Simulation summary

Al₄GaP₅ [I4̄m2], -0.5% biaxial strain in the (001) plane
functional: GFN1-xTB (tight binding)
volume: 21.5 Å³/atom